Simulation summary

Crystal  Space group  System  Theory  Remark  Result
prereaction complex for gas-phase formation of Al(CH₃)F₂ and CH₄ from Al(CH₃)₂F and HF by protonolysis  -  in the singlet electronic state  PW6B95-D3(BJ)//ωB97X-D3(BJ)  not checked against measurements  enthalpy at 298 K with respect to the infinitely separated reactants -46.9 kJ/mol
Ta₂C (ditantalum carbide)  P3̄m1  solute Fe atoms, Δμ_i ≤ 0 and vacancy E_f ≥ 0 as the only bounds on the rich limits, no limits from other compounds  r²SCAN  this method missed its lab check  activation energy for Ta-vacancy-mediated diffusion at equilibrium under Ta-rich conditions, referenced to the most stable site 8.09 eV; equilibrium activation energy for diffusion by the Ta vacancy mechanism, relative to its most stable site (C-rich limit) 7.00 eV
amorphous In-Ga-Zn oxide (In:Ga:Zn = 1:2:1)  -  O atom (bonded to 1 In, 2 Ga and 1 Zn; 2.85 Å from the defect) at an O vacancy holding one H (charge +1; as H on metal; the missing O was bonded to 1 In, 1 Ga and 1 Zn; nearest metals Zn at 2.0 Å, Ga at 2.0 Å, In at 2.9 Å, Ga at 3.1 Å and Ga at 3.2 Å)  r²SCAN  not checked against measurements; a learned potential made the glass; without the cell's charged background, about 0.2 eV higher per unit of positive charge; with the core hole its sign may differ  initial-state ΔBE(O 1s) vs. the O mean in the defect-free film 0.44 eV; defect-induced initial-state shift in the O 1s binding energy of the same atom 0.16 eV
amorphous In-Zn oxide (In:Zn = 1:2)  -  Zn atom (bonded to 4 O; 3.76 Å from the defect) at an O vacancy with one H 2.9 Å away (charge -1; as H on metal; the missing O was bonded to 4 Zn; the metals nearest to the vacant site are Zn at 1.5 Å, Zn at 1.6 Å, Zn at 1.8 Å, Zn at 2.3 Å and Zn at 3.2 Å)  r²SCAN  not checked against measurements; a learned potential made the glass; it may ionize in a larger cell; metals trap two of the electrons, and in HSE06 such forms are almost never as stable as charge +1; without the cell's charged background, about 0.2 eV higher per unit of positive charge; with the core hole its sign may differ  initial-state ΔBE(Zn 1s) vs. the Zn mean in the defect-free film -0.03 eV; defect-induced initial-state shift in the Zn 1s binding energy of the same atom -0.06 eV
SiO₂(101) (α-cristobalite, 4.9 single silanols/nm²)  -  band of the O-H stretch of weakly hydrogen-bonded OH bonded to Si (the 3rd highest in wavenumber of 3 such; one mode per cell) at the reacting site after the step O-H* + HfCp2Cl2 → O-Hf(C5H5)2Cl* + HCl, 1.6 nm² supercell  rev-vdW-DF2  not checked against measurements; the product may have lower forms  absolute IR intensity A per cell (E-field perpendicular to the surface) 98 km/mol
AsH3 adsorbed on Si(111), with one Cl on each top Si atom  -  coverage 0.87 per nm², intact  r2SCAN+rVV10  not checked against measurements  electronic adsorption energy ΔE_ads, exothermic negative -0.15 eV
hexagonal lanthanum sesquioxide  P3̄m1  aluminum–aluminum complex (Al_La–Al_La), charge +1, spin 1/2, about C1 symmetry, nucleus: O with 1 Al at 1.77 Å and 3 La at 2.53 to 2.66 Å, 3.04 Å from the atom with the most spin, mean of 2 alike  HSE  -  ¹⁷O principal hyperfine coupling constant (smallest in magnitude) 1.47 MHz; ¹⁷O HFC principal value A_ii (second largest in magnitude) 1.68 MHz; ¹⁷O HFC principal value A_ii (greatest in magnitude) -13.5 MHz; core-polarisation term of the isotropic ¹⁷O HFCC 4.09 MHz
SiO2 on 4H-SiC(11-20)  -  Si vacancy (charge +2; 5.3 Å into the 4H-SiC from the interface; nearest its centre are C at 0.5 Å, C at 1.6 Å and C at 1.6 Å) in a stack  PBEsol on HSE06 geometries  atoms' shifts narrowly missed their lab check; one small model of the interface; atoms move off their sites  change in initial-state C 1s binding energy caused by the defect at one atom 0.5 Å from its centre 3.96 eV; mean initial-state C 1s core-electron binding energy shift (ΔCEBE) induced by the defect on 2 atoms lying 1.6 Å from its centre 1.83 eV; change in initial-state C 1s binding energy caused by the defect at one atom 1.7 Å from its centre 1.80 eV; change in initial-state Si 2p binding energy caused by the defect at one atom 2.9 Å from its centre 1.20 eV; defect-induced initial-state Si 2p binding-energy shift averaged over 2 atoms 3.0 Å from the defect center (lower-valued of 2 site types at that distance) 0.81 eV; average initial-state Si 2p BE shift due to the defect for the 2 atoms in the higher-valued of 2 groups 3.0 Å from its center 0.91 eV